DFT results

According to the study of adsorption in HSE06+D4 (starting from r²SCAN+rVV10's structures), the (010) surface of ZnBeTe2 (Pna21) has an energy of adsorption of CO from the D4-corrected HSE06 hybrid functional of -0.79 eV.
At the the study of adsorption in HSE06+D4 (starting from r²SCAN's structures) level, the (101) surface of TaCu₂AgSe₄ (P-42m, No. 111) shows an energy of adsorption of CO from the D4-corrected HSE06 hybrid functional of -1.45 eV.
According to the study of adsorption in HSE06+D4 (starting from r²SCAN+rVV10's structures), the (100) surface of GaCuSiTe₂Se₂ (C2, No. 5) (slab: large) has an energy of adsorption of CO from the D4-corrected HSE06 hybrid functional of -0.77 eV.
According to the study of adsorption in HSE06+D4 (starting from r²SCAN+rVV10's structures), the (101) surface of Cu2Ga2Te3Se (C2) (slab: large) has an energy of adsorption of CO from the D4-corrected HSE06 hybrid functional of -0.70 eV.
At the the study of adsorption in HSE06+D4 (starting from r²SCAN's structures) level, the (100) surface of Pd₂SiSe₄ (I4/m, No. 87) (slab: large) shows an energy of adsorption of CO from the D4-corrected HSE06 hybrid functional of -1.52 eV.
At the the study of adsorption in HSE06+D4 (starting from r²SCAN's structures) level, the (010) surface of Bi₂CuSbO₁₀Te₂ (P-1, No. 2) (slab: large) shows an energy of adsorption of CO from the D4-corrected HSE06 hybrid functional of -1.03 eV.
According to the study of adsorption in HSE06+D4 (starting from r²SCAN's structures), the (001) surface of In₃CuP₂S₂ (P-4m2, No. 115) has an energy of adsorption of CO from the D4-corrected HSE06 hybrid functional of -0.45 eV.
At the the study of adsorption in HSE06+D4 (starting from r²SCAN's structures) level, the (001) surface of Ti₂HfSr₄O₁₀ (P2₁, No. 4) shows an energy of adsorption of CO from the D4-corrected HSE06 hybrid functional of -1.00 eV.